DFT results

NiAgPd2In2 (space group P3m1) / WC / N(E) within ~0.2 eV of E<sub>F</sub> 0.442 states/eV per atom
Ni<sub>2</sub>Pd<sub>8</sub>Ga (space group C2/m, monoclinic) / PET-OMat-S (machine-learned potential) / E<sub>f</sub> -0.16 eV/atom
Hf<sub>3</sub>ScGe<sub>4</sub>Sb<sub>4</sub> (space group Fmm2, orthorhombic) / r2SCAN / calculated band gap 0.00 eV
Sn<sub>4</sub>Ge<sub>2</sub>Se<sub>3</sub>Te<sub>3</sub> (space group P2/m, monoclinic), at 1 GPa / PBEsol / mean atomic volume 26.4 Å^3/atom
ZrTaSnS<sub>6</sub> (space group Cm, monoclinic) / HSE06 (remark: doubtful: it includes the strain energy of another functional's geometry) / E<sub>f</sub> -1.05 eV/atom
HoSCl (space group Pmmn, orthorhombic), at 2 GPa / HSE06+D3(BJ) / net magnetization 1.33 μB/atom
K2AuCuSe2 (space group C2/m), +1.5% biaxial strain in the (010) plane / r2SCAN / calculated direct band gap 1.729 eV
ThCr2Si2-type BaPd<sub>2</sub>As<sub>2</sub>, at 3 GPa / HSE06 / mean atomic volume 20.2 Å^3/atom